MACE-MPA-0 (machine-learned potential) predicts that CsSnSb (P6_3mc, #186) has a VRH shear modulus G of 10.18 GPa, an E_VRH of 25.77 GPa, an elastic stiffness coefficient c11 of 32.00 GPa, an elastic stiffness coefficient c12 of 11.79 GPa, an elastic stiffness coefficient c13 of 12.22 GPa and an elastic stiffness coefficient c33 of 28.27 GPa. HLE17 predicts that NaScAg2Cl6 (R3, #146) (6 GPa) (remark: doubtful) has an electron band mass of 4.89 m₀. HSE06 hybrid DFT predicts that BaLa2SnO6 (R-3) has a theoretical band gap of 5.11 eV. r2SCAN meta-GGA gives SrNi4O8 (R-3m, #166) an average volume per atom of 12.8 A^3/atom. GGA-PBEsol predicts that BaMgZn2 (R3m, #160) (ε_[0001] = -2%, uniaxial) (remark: doubtful) has a strain energy per atom of 1.373 meV atom⁻¹. r2SCANh predicts that C2H6Cl5SeTa (Cmc2_1, #36) ((001) plane strained biaxially by +2%, remaining dimensions unchanged) has a theoretical minimum direct band gap of 3.285 eV. PET-MAD-S 1.6 (machine-learned potential) predicts that BeHg2ZnTe4 (R3m, #160) has a VRH shear modulus G of 18.35 GPa, an E_VRH of 48.29 GPa, an elastic stiffness coefficient c11 of 66.23 GPa, an elastic stiffness coefficient c12 of 28.64 GPa, an elastic stiffness coefficient c13 of 28.72 GPa and an elastic stiffness coefficient c33 of 92.58 GPa. r2SCAN meta-GGA predicts that Y3CuAg2Sn3 (P-62m) (on the lattice of Y3CuAg2Al3) has an average distance from each atom to its closest neighbor of 2.780 Å and a Sn-site bond length averaged over the 6 nearest neighbours of 2.891 Å.